Computed values

Q: What does spin-polarized r2SCAN+rVV10 on geometries relaxed without spin give for an MFM capacitor at 0 V (ferroelectric: tetragonal P4mm PbTiO3 (001), both electrodes: Pt (001)) (17 cation planes thick, ending in TiO2, fcc Pt strained to fit the film, abrupt single-domain model, with Sn in place of all the outermost cations at its top interface) (remark: not checked against measurements)?
A: The energy difference between polarization states (up minus down) is -1.90 J m⁻².

Task: estimate the r2SCAN+rVV10 result for t-BaTiO3(001) (space group P4mm) between Ir-terminated IrAl(001) electrodes in short circuit (16 cation planes thick, ending in TiO2 below and BaO above, CsCl-type IrAl strained to fit the film, abrupt single-domain model) (remark: not checked against measurements; the electrode is strained by up to 6.2%).
Answer: energy difference between polarization states (up minus down) -0.53 J m⁻²